Within PET-MAD-S 1.6 (machine-learned potential), CsSrInI6 (P312) is found to have a bulk elastic modulus of 9 GPa.